Calculated properties

rhombohedral RuNiAl₄ intermetallic in R3̄m / GGA-PBEsol / formation enthalpy: -0.34 eV/atom
MoRu2Co in P4/mmm / MACE-MPA-0 (machine-learned potential) / formation enthalpy: 0.03 eV/atom
orthorhombic ruthenium nickel silicide (RuNi₂Si₆) in Immm / optB86b-vdW / formation enthalpy: -0.36 eV/atom
AlTaO4 in I41/a / revTPSS (remark: doubtful: it includes the strain energy of another functional's geometry) / formation enthalpy: -2.88 eV/atom
VNb2WC4 in Pmm2 / DFT-LDA (remark: doubtful: it includes the strain energy of another functional's geometry) / formation enthalpy: -0.17 eV/atom
trigonal As1 Ga3 In1 N3 in P3m1 / GGA-PBEsol / formation enthalpy: -0.17 eV/atom
YNi2B2C in I4/mmm / GGA-PBEsol / formation enthalpy: -0.56 eV/atom
hexagonal S1 Se1 Ti1 in P6̄m2 / PBE+D3(BJ) / formation enthalpy: -1.13 eV/atom
YAl3B2N6 in P3m1 / r2SCAN meta-GGA (remark: doubtful: it includes the strain energy of another functional's geometry) / formation enthalpy: -0.99 eV/atom
orthorhombic ordered AlAs₀.₂₅Sb₀.₇₅ in Cmmm / GGA-PBE / formation enthalpy: 0.18 eV/atom
Y2Sc5GaN8 in P4/mmm / GGA-PBE (remark: doubtful: it includes the strain energy of another functional's geometry) / formation enthalpy: -1.54 eV/atom
NaH in Fm-3m / RPBE / formation enthalpy: -0.21 eV/atom [observed: formation enthalpy = -56.6 kJ/mol (NaCl type, 298 K)]
monoclinic ordered W₀.₅Mo₀.₅Se₀.₂₅Te₁.₇₅ in Pm / r2SCAN meta-GGA (remark: doubtful: it includes the strain energy of another functional's geometry) / formation enthalpy: -0.23 eV/atom
trigonal Pd₂In₇Sn₃ intermetallic in P3m1 / GGA-PBEsol / formation enthalpy: -0.14 eV/atom
orthorhombic ordered Ba₀.₅Sr₀.₅CuO₂ in Amm2 / GGA-PBE / formation enthalpy: -1.67 eV/atom
rhombohedral NbCu₅ intermetallic in R3̄c / RPBE (remark: doubtful: it includes the strain energy of another functional's geometry) / formation enthalpy: 0.18 eV/atom